Calculated properties

GaAl5As6 (space group Pmm2, #25), S at the As position (site 3 of 4), 1 of 24 replaced | DFT-r2SCAN | unit-cell parameter a 4.018 Å | b 12.00 Å | c-axis lattice parameter 5.662 Å | mean dopant-site bond length (CN = 4) 2.476 Å | per-atom volume change ΔV/V0 -0.430 %
Hf4ZrN5 (space group R-3m) | DFT-PBE | unit-cell parameter a 3.215 Å | c-axis lattice parameter 39.41 Å
NaNbO3 (space group Pm-3m, #221) | DFT (LDA) | unit-cell parameter a 3.916 Å | theoretical density 4.532 g/cc | average nearest-neighbor distance 2.120 Å | mean separation ⟨d⟩ between niobium and its 6 closest neighbors 1.958 Å; vs measured: a = 3.9 Å (perovskite, cubic perovskite cell); NaNbO3 (orthorhombic, Pbcm): density 4.55 g/cm³
Ti4C3N (space group R-3m, #166) | DFT-PBEsol | unit-cell parameter a 3.022 Å | c-axis lattice parameter 29.57 Å | theoretical density 5.144 g/cc | average nearest-neighbor distance 2.121 Å | shortest interatomic distance 2.107 Å